Q: What does r²SCAN give for a neutral Ge-site vacancy (site 5 of 6) in triclinic Ge3Sn4 (P1) (28 atoms/cell)?
A: The maximum displacement of a host atom from its unrelaxed position is 2.201 Å.

Task: estimate the LDA result for neutral interstitial H in rhombohedral C4Mo3NbTi4 (R3m) (24 atoms/cell).
Answer: electronic density of states near the Fermi level (within about 0.4 eV) 0.769 states/eV per atom

Task: estimate the HSEsol+SOC result for the (11-20) surface of rhombohedral Cl6InLi2Rb (R-3) (12.7-Å-thick slab).
Answer: calculated minimum direct band gap 4.714 eV

Q: What does r²SCAN give for the (110) surface of cubic AuCuRhZn (F-43m) (4.3-Å-thick slab)?
A: The electronic density of states near the Fermi level (within about 0.2 eV) is 0.496 states/eV per atom.

Task: estimate the HSE06 result for Sn substituting for Mg in Mg2Sc2Ir4B (I4/mmm) (1 in 8).
Answer: electronic density of states near the Fermi level (within about 0.4 eV) 0.210 states/eV per atom

Task: estimate the HSE06 result for Ta substituting for Ti in Ti6Ir7Al16 (Fm-3m) (1 in 6).
Answer: energy of substitution -0.04 eV

Task: estimate the r2SCAN+D3(BJ)-ATM result for Se substituting for S (site 2 of 3) in Y3CuGeS7 (P63) (1 in 28).
Answer: energy of substitution 0.53 eV

Q: What does PBEsol+DMFT give for orthorhombic Al6CuRu5 (Immm)?
A: The largest lasting magnetic moment of any d shell in the paramagnetic regime is 0.108 μ_B and the largest instantaneous d-shell moment m_inst is 1.368 μ_B.

Task: estimate the PBEsol result for a Sn-for-Ti substitution (site 1 of 2) in tetragonal HfN4Ti2V (P4mm) (1/8 substitution).
Answer: electronic density of states near the Fermi level (within about 0.4 eV) 0.529 states/eV per atom, degree of spin polarisation around EF 13.88 %, net magnetic moment of the simulation cell (spin only) 2.363 μ_B and maximum local spin moment 0.497 μ_B

Q: What does r²SCAN give for a neutral Nb interstitial in Ag3NbSe2Te2 (Cmm2) (32-atom cell)?
A: The net magnetic moment of the simulation cell (spin only) is 1 μ_B and the maximum local spin moment is 0.572 μ_B.

Q: What does r²SCAN give for a Sr-for-Ca substitution in monoclinic Ca2Pt9Y (C2/m) (1/6 substitution)?
A: The electronic density of states near the Fermi level (within about 0.4 eV) is 0.584 states/eV per atom.

Q: What does r²SCAN give for a Ni-for-Co substitution (site 1 of 6) in trigonal Co3IrRu3 (P3m1) (x_Ni = 5.56%)?
A: The electronic density of states near the Fermi level (within about 0.4 eV) is 0.924 states/eV per atom, the degree of spin polarisation around EF is -15.60 %, the net magnetic moment of the simulation cell (spin only) is 33.19 μ_B and the maximum local spin moment is 2.039 μ_B.